bare monoclinic-phase HfO2 (-111) substrate, C atom (bonded to 2 C and N) of intact adsorbed aniline, coverage 0.76 per nm²
functional: PBEsol ΔSCF on r2SCAN+rVV10 geometries
remark: its lab check passed, but had no case like this
C 1s core-level binding energy (CLBE, from the surface's pre-adsorption vacuum level, aligned to one measured peak): 291.31 eV

gaseous HfHF3, name: trifluorohydridohafnium
functional: ωB97X-D3(BJ)
zero-point vibrational energy (ZPVE): 0.330 eV
lowest harmonic frequency: 152 cm^-1
largest harmonic wavenumber: 1790 cm^-1

low-density amorphous InGaZnO4 (4.75 g/cm³) with an O vacancy, Fermi level at the conduction band minimum, against ½O2
functional: hybrid DFT (HSE06)
remark: a learned potential made the glass; not checked against measurements
SD over samples of the formation energy at the ground-state site, q = +2: 0.13 eV
SD over samples of the formation energy at the ground-state site, q = 0: 0.11 eV

Si-Si bond oxidation in an aqueous medium with HO2⁻ as the oxidant (silicon represented by a Si(SiH3)2(OH)-SiH3 cluster), 3 further explicit waters, etchant at 1 mol/L, multistep oxidation
functional: ωB97M-V/SMD//B3LYP-D4
remark: this method missed its lab check; the change with temperature is unreliable
effective activation Gibbs energy at 80 °C (maximum rise above the lowest preceding minimum, reactants included): 31.4 kJ/mol
log10 of the Eyring rate constant per bond (s⁻¹) at 80 °C and 1 M etchant: 8.2